Calculated properties

S4 Sn1 Ti1 (#156) | PBE+D3(BJ) (remark: doubtful) | hole effective mass m_h* harmonically averaged over directions: 0.759 m_0